Calculated properties

| Compound | Case | Theory | Remark | ¹¹⁵In NQCC (C_Q) [MHz] |
|---|---|---|---|---|
| amorphous InGaZnO4 (cooled at 3 K/ps) | In atom (bonded to 6 O; to 5 O without the defect; 3.09 Å from the defect) at an O vacancy (charge 0; the missing O was bonded to 3 In and 1 Zn; nearest metals Zn at 1.7 Å, In at 1.8 Å, In at 2.6 Å, In at 3.1 Å and In at 3.3 Å) | HSE06 on r2SCAN geometries | such values missed their lab check, which had only other elements; a learned potential made the glass | 285 |